Simulation summary

When the aqueous cleavage of the Sn-O bond of Sn(OH)3-OSn(OH)3 (a cluster model of SnO2) by HF2⁻ (6 further explicit waters, etchant at 1 mol/L, an alternative to the lowest path found, a path on which the metal first binds the new group) is calculated with LC-ωPBE-D3(BJ)/SMD//B3LYP-D4 (remark: this method missed its lab check; the metal has fewer neighbors than in many solids, so may react far more easily than its film; the metal may hold too few waters; ωB97M-V's barriers on metals are below measured ones; forms with a further bridge, which can be much lower, were left out), the Gibbs energy barrier at 25 °C (largest rise from the reactants or any minimum reached first) is 64.4 kJ/mol.

We ran LC-ωPBE-D3(BJ)/SMD//B3LYP-D4 on the breaking of the Sn-O bond in a cluster model of SnO2, Sn(OH)2F-OSn(OH)3, on reaction with HF in the aqueous phase (with 3 extra explicit water molecules and 1 M etchant, route where the new group first attaches to the metal) (remark: this method missed its lab check; the metal has fewer neighbors than in many solids, so may react far more easily than its film; the metal may hold too few waters; ωB97M-V's barriers on metals are below measured ones; forms with a further bridge, which can be much lower, were left out) and found that its Gibbs energy barrier at 25 °C (largest rise from the reactants or any minimum reached first) is 55.7 kJ/mol and its log10 of the Eyring rate per bond in s⁻¹ (25 °C, 1 mol/L of etchant) is 3.0.

When the rupture of the Si–N linkage upon OH⁻ attack on SiF3–NHSiH3 (a molecular model of silicon nitride) in aqueous media (1 M etchant, 4 more waters treated explicitly, associative channel, distinct from the lowest-lying path found) is calculated with ωB97M-V/SMD//B3LYP-D4 (remark: this method missed its lab check; ωB97M-V's Si-N barriers are far below those from measured etch rates), the Gibbs energy barrier at 25 °C (largest rise from the reactants or any minimum reached first) is 59.9 kJ/mol.

When the rupture of the Si–N bond of Si(OSiH3)2(NH2)-NHSiH3 (a model cluster for silicon oxynitride) by a water molecule with the aid of NH3 in aqueous solution (1 M etchant, 3 more waters treated explicitly, associative channel, distinct from the lowest-lying path found) is calculated with ωB97M-V/C-PCM//B3LYP-D4 (remark: this method missed its lab check; ωB97M-V's Si-N barriers are far below those from measured etch rates), the Gibbs energy barrier at 25 °C (largest rise from the reactants or any minimum reached first) is 63.0 kJ/mol.

When the aqueous cleavage of the Si-O bond of Si(OH)3-OH by water (helped by F⁻) (1 M etchant, 3 more waters treated explicitly, associative channel) is calculated with DLPNO-CCSD(T)/CBS//B3LYP-D4 plus ωB97M-V/SMD solvation (remark: this method missed its lab check), the Gibbs energy barrier at 25 °C (largest rise from the reactants or any minimum reached first) is 90.8 kJ/mol and the log10 of the Eyring rate per bond in s⁻¹ (25 °C, 1 mol/L of etchant) is -3.1.

We ran PBE0-D3(BJ)/SMD//B3LYP-D4 on HF2⁻-induced cleavage of the Si-C bond of SiF3-CH2OH in water (cluster model of an as-deposited or plasma-treated low-k film) (1 M etchant, 3 more waters treated explicitly, associative channel) (remark: this method missed its lab check) and found that its Gibbs energy barrier at 25 °C (largest rise from the reactants or any minimum reached first) is 112.5 kJ/mol and its log10 of the Eyring rate per bond in s⁻¹ (25 °C, 1 mol/L of etchant) is -6.9.

We ran LC-ωPBE-D3(BJ)/SMD//B3LYP-D4 on HF2⁻-induced Si–H bond rupture in Si(SiH3)3-H (a molecular model of silicon) in aqueous media (no further explicit solvent waters, etchant at 1 M, associative pathway) (remark: this method missed its lab check; with so few waters the barrier may be far off) and found that its Gibbs energy barrier at 25 °C (largest rise from the reactants or any minimum reached first) is 90.9 kJ/mol and its log10 of the Eyring rate per bond in s⁻¹ (25 °C, 1 mol/L of etchant) is -3.1.

When the aqueous cleavage of the Si-O bond of Si(OH)3-OAs(OH)2 (a cluster model of arsenic-doped oxide) by H3PO4 with H3O⁺ (3 more waters included explicitly, 1 mol dm⁻³ etchant with its components already associated, proceeds associatively, not by the lowest path found) is calculated with ωB97M-V/SMD//B3LYP-D4 (remark: this method missed its lab check; a structure keeps a stray imaginary mode), the Gibbs energy barrier at 25 °C (largest rise from the reactants or any minimum reached first) is 60.6 kJ/mol.

When aqueous H3PO4 etching of the Si–O bond in Si(C(CH3)3)(OH)2-OSiH3, a cluster model of a low-κ film or silane monolayer (1 M etchant, 3 more waters treated explicitly, associative channel) is calculated with ωB97M-V/SMD//B3LYP-D4 (remark: this method missed its lab check), the Gibbs energy barrier at 25 °C (largest rise from the reactants or any minimum reached first) is 100.6 kJ/mol, the log10 of the Eyring rate per bond in s⁻¹ (25 °C, 1 mol/L of etchant) is -4.8 and the log10 of the second-order Eyring rate constant per bond in L mol⁻¹ s⁻¹ (25 °C, dilute limit) is -4.8.

When the Si-Si cleavage reaction between F⁻(aq) and the SiF3-SiH2F cluster model of silicon (1 M etchant, 3 more waters treated explicitly, associative channel) is calculated with r²SCAN-D4/SMD//B3LYP-D4 (remark: this method missed its lab check; rough, as its top isn't a saddle), the Gibbs energy barrier at 25 °C (largest rise from the reactants or any minimum reached first) is 71.1 kJ/mol and the log10 of the Eyring rate per bond in s⁻¹ (25 °C, 1 mol/L of etchant) is 0.3.

When the aqueous cleavage of the Si-Ge bond of SiH-Ge at a corner of a ten-atom cage cut from silicon and capped with H, as on a (111) face, with Si elsewhere (a cluster model of SiGe) by F⁻ (1 M etchant, 3 more waters treated explicitly, associative channel, distinct from the lowest-lying path found) is calculated with PBE0-D3(BJ)/SMD//B3LYP-D4 (remark: this method missed its lab check; rough, as a constrained structure stands in for a saddle; ωB97M-V's barriers for Ge and SiGe are far above those from measured etch rates), the Gibbs energy barrier at 25 °C (largest rise from the reactants or any minimum reached first) is 106.0 kJ/mol.

We ran r²SCAN-D4/SMD//B3LYP-D4 on the aqueous cleavage of the Si-O bond of Si(OH)3-OH by water (helped by HF) (3 further explicit waters, etchant at 1 mol/L, associative path) (remark: this method missed its lab check) and found that its Gibbs energy barrier at 25 °C (largest rise from the reactants or any minimum reached first) is 71.3 kJ/mol and its log10 of the Eyring rate per bond in s⁻¹ (25 °C, 1 mol/L of etchant) is 0.3.